DFT results

r²SCAN with semicore states gives a Ga atom (bonded to 4 O at 1.82 to 1.88 Å) (the lower in coupling of 2 such) in amorphous InGaZnO4 of low density (5.24 g/cm³) (defect-free, quenched sample 7) (remark: such values missed their lab check; a learned potential made the glass) a C_Q (e²qQ/h) of ⁷¹Ga of -13.5 MHz.